Calculated properties

1. CoAl5 (P-3m1, No. 164): v2-sregTM magnetization M 0.1 μB/atom
2. Fe3AlGe (R-3m, No. 166), (10-11) surface plane, 12.6 Å film: PBEsol magnetization M 1.0 μB/atom
3. Y6MnSn2 (P-62m, No. 189), (10-10) surface plane, 7.0 Å film: optB88-vdW magnetization M 0.0 μB/atom
4. Zr2FeIn (P4/mmm, No. 123), (110) surface plane, 11.1 Å film: PBEsol magnetization M 0.0 μB/atom
5. Ba3Cu2O5, thin (010)-oriented layer, about 8 Å thick (on the ordered crystal's own axes), with Sr for the outermost Ba: r2SCAN magnetization M 0.1 μB/atom
6. Ti4AgZn, (110) film, about 8 Å thick, with Au for the outermost Ag: HSEsol magnetization M 0.4 μB/atom
7. Ir2Co5 (R-3m, No. 166), (11-20) surface plane, 6.5 Å film: optB88-vdW magnetization M 1.3 μB/atom
8. AmCl3 (P63/m), (10-10) surface, 12.7 Å film: r2SCAN magnetization M 1.5 μB/atom
9. AgCrTe2 (R-3m, No. 166), (10-10) surface plane, 3.4 Å film: WC magnetization M 0.8 μB/atom
10. VHf2SeS5 (Cm, No. 8): r2SCAN+rVV10 magnetization M 0.1 μB/atom
11. TiAgAuGa (P4/nmm, No. 129): PBEsol magnetization M 0.2 μB/atom
12. RuNi4 (Immm), (010) surface, 3.5 Å film: BEEF-vdW magnetization M 0.6 μB/atom
13. BaRuV2O8 (P-3m1): r2SCAN+D3(BJ)-ATM magnetization M 0.2 μB/atom
14. Mn3Sn (P63/mmc, No. 194), (10-10) surface plane, 4.6 Å film: HSE06 magnetization M 2.9 μB/atom
15. TiMnPtAl (F-43m), (110) surface, 4.2 Å film: r2SCAN (remark: doubtful) magnetization M 0.6 μB/atom
16. Ti2Co3Ga (P-3m1, No. 164), (10-10) surface plane, 3.5 Å film: WC magnetization M 0.1 μB/atom